Compound; Case; Theory; Remark; IR intensity per cell with the field normal to the surface [km/mol]
α-cristobalite SiO2(101) surface with 4.9 single silanol groups per nm²; "band of the Si-O stretch of OH bonded to Si (mixed with the bend of OH bonded to Si; motion of the slab's own bonds; 5 modes per cell) at the reacting site before the step O-H* + HfCp(NMe2)3 → O-Hf(NMe2)3* + CpH, 1.6 nm² surface cell"; r2SCAN+rVV10; not checked against measurements; 370